{"formula": "ZrZn2Ge", "sg": "No. 139", "xc": "r2SCAN meta-GGA", "density [g/cm³]": 7.089, "mean distance to the nearest neighbour [Å]": 2.681, "lattice constant a [Å]": 3.792, "lattice constant c [Å]": 9.600, "mean distance from the Zn site to its 12 nearest neighbours [Å]": 2.933}
{"formula": "Nb4AuC2S", "sg": "No. 187", "xc": "r2SCAN meta-GGA", "density [g/cm³]": 9.017, "mean distance to the nearest neighbour [Å]": 2.327, "lattice constant a [Å]": 3.268, "lattice constant c [Å]": 12.44, "mean distance from the Nb site to its 3 nearest neighbours [Å]": 2.198}
{"formula": "La3O4I", "sg": "P4/mmm", "xc": "r2SCAN meta-GGA", "density [g/cm³]": 5.986, "mean distance to the nearest neighbour [Å]": 2.522, "lattice constant a [Å]": 4.145, "lattice constant c [Å]": 9.809, "mean distance from the I site to its 20 nearest neighbours [Å]": 3.952}
{"formula": "K2PtTe2", "sg": "Cmc21", "xc": "r2SCAN meta-GGA", "density [g/cm³]": 5.230, "mean distance to the nearest neighbour [Å]": 2.971, "lattice constant a [Å]": 4.000, "lattice constant b [Å]": 12.78, "lattice constant c [Å]": 13.13, "mean distance from the Te site to its 2 nearest neighbours [Å]": 2.657}